First-principles data

V3B2 (space group P4/mbm, #127), dilute Fe impurity by r2SCAN (remark: it replaces V) → solution energy referenced to the solute chemical potential at saturation 0.39 eV, relaxation volume ΔV_rel -2.2 Å³ per solute atom, impurity magnetic moment 2.0 μ_B